Computed values

triclinic ordered PbTe0.1S0.1Se0.8 (P-1, triclinic); r2SCAN meta-GGA; enthalpy of mixing ΔH_mix from the C2/m end members Pb5SSe4 and Pb5TeSe4 3.683 meV per atom